Crystal; System; Theory; Remark; Shift in adsorption energy vs. the clean surface (positive if weaker) [eV]
Ru(dmbd)(CO)3 adsorbed on Ru(10-15) precovered with 5.9 CO per nm²; 1.69 nm² cell, dmbd: 2,3-dimethylbutadiene; rev-vdW-DF2; "this method missed its lab check on clean surfaces; it may split as it lands"; 0.49
NH2NH(ad) on a Rh(111) slab preloaded with 1.9 C5H4Et groups per nm²; periodic surface cell of 1.57 square nanometres; optB88-vdW//rev-vdW-DF2; "the same calculation in rev-vdW-DF2 missed its lab check on clean surfaces; the clean surface's cell may differ in width"; 0.50